Simulation summary

Calculations on SrCaZn3 (Cmcm) with DFT (r2SCAN) yield a r2SCAN pairing gap variation over the Fermi surface, with spin-orbit correction if any of 53 %, an intrinsic London penetration depth from r²SCAN, with any correction for spin-orbit coupling of 53 nm, a clean-limit coherence length (r2SCAN, with any SOC correction) of 572 nm, a λep⟨(ħω)²⟩ in r²SCAN, including any correction for spin–orbit coupling of 78 meV² and an Allen-Dynes logarithmic average frequency ωln (r2SCAN, any SOC correction included) of 10.2 meV.

Calculations on a rhombohedral Dy1 Sb1 Te3(11-20) slab (R3m) with r2SCAN+rVV10 yield a specific surface energy of 0.63 J/m2.

Calculations on the (001) surface of MgAg5 (Cmmm) with DFT (r2SCAN) yield a specific surface energy of 1.02 J/m2.

Calculations on monoclinic Ga1 La1 Se2 (Pm) with HSE06, with r2SCAN's spin-orbit correction yield a theoretical photodiode band gap of 0.94 eV.

Calculations on SrGa12O19 (P63mc) with hybrid DFT (HSE06) yield a total magnetic moment per atom of 0.00 μ_B/atom.

With r2SCAN+rVV10, we obtain for monoclinic Bi3 La1 Te6 (P21/m) a κL along a at room temperature (BTE, r2SCAN) of 0.68 W/m·K, a r2SCAN lattice thermal conductivity κL in the b direction at room temperature from the phonon Boltzmann equation of 1.23 W/m·K, a lattice thermal conductivity κL in the c direction at room temperature from the phonon BTE with the r2SCAN functional of 0.45 W/m·K, a mean free path above which phonons carry half of the heat at room temperature (Boltzmann transport, r²SCAN) of 25.7 nm, an isotropic average of the lattice thermal conductivity tensor at room temperature without isotopic disorder (phonon Boltzmann equation, r2SCAN meta-GGA) of 0.79 W/m·K and a four-phonon contribution to the total scattering rate of heat-carrying phonons at room temperature (BTE, r2SCAN) of 6.3 %.

Calculations on orthorhombic Al5 Si1 (Cmmm) with DFT (r2SCAN) yield a bulk modulus B of 92 GPa.

With r2SCAN+rVV10, we obtain for monoclinic N1 O1 Zr3 (C2/m) (spin-unpolarized) an E_f of -1.97 eV per atom.

Calculations on rhombohedral C2 V1 Zr1 (R-3m) with DFT (r2SCAN) yield a total magnetic moment per atom of 0.00 μ_B/atom.

With rev-vdW-DF2, we obtain for hexagonal GaS an E_f of -0.68 eV per atom. In experiments on GaS (P63/mmc), the formation enthalpy is -50 kcal/mol (298 K).

With r2SCAN, with independent particles, we obtain for CrB-type YSi (Cmcm) an Im(ñ) of the film at 193 nm of 2.41, a refractive index n of the film at 193 nm of 1.57 and a thickness for OD 3 at 193 nm of 45 nm.

With DFT (r2SCAN), we obtain for tetragonal C1 N2 Na2 (I4/mmm) a density ρ of 1.66 g/cm^3, an E_hull (compound itself excluded from the hull) of 35 meV/atom and a cohesive energy Ec of 4.41 eV per atom.

Calculations on orthorhombic Mo1 Ta1 W1 (Fmm2) with r2SCAN, with independent particles yield an Im(ñ) of the film at 193 nm of 3.27, a refractive index n of the film at 193 nm of 1.48 and a thickness for OD 3 at 193 nm of 32 nm.

Calculations on orthorhombic Au1 Ca2 N1 (Cmcm) with DFT (r2SCAN) yield a shear modulus G of 34 GPa and a modulus of elasticity of 86 GPa.

Calculations on the (11-20) surface of MgCu2 (P63/mmc) with DFT (r2SCAN) yield a work function of 3.93 eV.

With DFT (r2SCAN), we obtain for a rhombohedral Hf4 N5 Ti1(10-17) slab (R-3m) a work function of 2.80 eV.

With r2SCAN+rVV10, we obtain for an orthorhombic Ga2 Ge1 Na2 S6(111) slab (Fdd2) a specific surface energy of 0.51 J/m2.

With r2SCAN+rVV10, we obtain for tetragonal Cu1 In1 Se4 Sn1 (I-4) a static relative permittivity of 11.9.

With DFT (r2SCAN), we obtain for a rhombohedral Li3 O8 Sc5(02-21) slab (R-3m) a specific surface energy of 1.37 J/m2.

Calculations on monoclinic Sb2 Zn3 (C2/m) with DFT (r2SCAN) yield a shear modulus G of 22 GPa and a modulus of elasticity of 55 GPa.

Calculations on rhombohedral B2 Mg1 O6 Zr1 (R-3) (temperature: 300) with Boltzmann equation in the hybrid HSE06 yield a direction-averaged lattice thermal conductivity κ_lat at room temperature from the HSE06 phonon BTE of 8.72 W/m·K, a lowest principal lattice thermal conductivity (LTC) at room temperature from an HSE06 phonon BTE calculation of 7.03 W/m·K, a max/min LTC anisotropy at room temperature (DFT-HSE06 + BTE) of 1.36, a mean relative phonon linewidth at room temperature (BTE, HSE06) of 1.29 % and a fractional contribution of the wave-like channel to κph at room temperature (BTE, HSE06 force constants) of 3.45 %.

With DFT (r2SCAN), we obtain for a tetragonal Fe2 Pt1(110) slab (I4/mmm) a specific surface energy of 2.00 J/m2.

With r2SCAN, for the best-conducting or the mean polarisation, we obtain for tetragonal F1 O1 Ti1 (P4/mmm) an Epl of the lowest plasmon mode (best-conducting or average polarization) of 3.05 eV.

With Boltzmann equation in r2SCAN, with Ra's mass set to 137.3, we obtain for trigonal Nb4 O15 Ra5 (P-3m1) (temperature: 300, mass of: Ra, mass: 137.3) an orientation-averaged phonon thermal conductivity at room temperature from the Boltzmann transport equation using r²SCAN and a modified mass for one element of 1.42 W/m·K, a r2SCAN Boltzmann-transport lattice thermal conductivity κl along the best-conducting direction at room temperature after mass substitution on one element of 1.55 W/m·K, a minimum over directions of the lattice thermal conductivity κl at room temperature from r2SCAN Boltzmann transport with mass substitution on one element of 1.16 W/m·K, a κL,max/κL,min at room temperature (r²SCAN, BTE, mass of one element modified) of 1.34, a mean phonon thermal conductivity of the isotopically pure crystal at room temperature from the Boltzmann transport equation in r2SCAN, with the mass of one element altered of 1.42 W/m·K and a mean relative phonon linewidth at room temperature (BTE, r2SCAN, one element's mass changed) of 5.95 %.